interstitial H near the interface of amorphous Y2O3 on amorphous SiO2, 3.8 Å into the amorphous Y2O3 from interface 1, bonded to 1 O at charge +2, bonded to 3 Y at charge -1 / HSE06 (remark: one site in one model; the glass itself may hold the carrier; includes a wider rearrangement of the stack; a charge may be bound only by the small cell; its depth differs with its charge; this method missed its lab check; includes rebonding) / unrelaxed trap level (+2 → +1, initial-state geometry) above the valence band top of amorphous Y₂O₃: 2.86 eV / Franck-Condon relaxation energy in charge state +1 after the vertical transition from +2: 2.24 eV / configuration-coordinate difference ΔQ between the +2 and +1 charge states: 20.7 amu^½ Å